[r²SCAN+U] CaFe2O4-type Ti2NaO4: absorption of a small sphere in water (400 to 700 nm) = 1.7 μm²/μm³, absorption of a small sphere in water (700 to 1350 nm) = 7.3 μm²/μm³
[DFT (r2SCAN)] antiperovskite TlTi3C: energy of formation = -0.5 eV/atom